* w-AlN, Mn at the Al position (MnAl), lowest-energy configuration for each charge state: DD-r2SCAN (remark: not checked against measurements) relaxation volume in charge state -1 with the Fermi level at the valence band maximum 6.5 Å³, defect relaxation volume in charge state -1 at E$_{F}$ = E$_{CBM}$ -0.5 Å³, sensitivity of the defect formation energy to biaxial tensile strain in the (001) plane, charge state -1, electron chemical potential at the VBM -240 meV/%, strain sensitivity of the charged-state formation energy at the VBM, q = -1, uniaxial tensile stress along [100], signed per unit tensile strain -85 meV/%
* Al$_{3}$Sc (Pm$\bar{3}$m, No. 221), interstitial N (N$_{\mathrm{i}}$), lowest-energy site, N coordinated by 4 Al and 2 Sc: r²SCAN (remark: rough, from a coarse k-mesh) defect relaxation volume 5.1 Å³